First-principles data

Formula  System  Theory  Remark  Result
N at the Σ13 (31-40)[0001] symmetric tilt grain boundary in hcp Ru  0.83 nm² per solute atom  PBEsol  only its sign in r2SCAN was checked against measurements  change in Griffith work of interfacial separation per solute atom (Rice-Wang, negative if embrittling), solute kept at the site where cleavage finds it -1.01 eV
MoO2Br2 adsorbed on the Mo(110) surface precovered with 3.6 × 10^14 C2H5/cm²  lateral cell area: 1.12 nm²  rev-vdW-DF2  this method missed its lab check on clean surfaces; the layer rearranges into a higher form than its reference, and a lower one may exist  surface binding energy of the adsorbate, E_b (negative if bound) -4.53 eV